First-principles data

- LiTbTe2 (space group I41/amd): PBEsol, harmonic PBEsol ⟨F⟩ of Te 76 N/m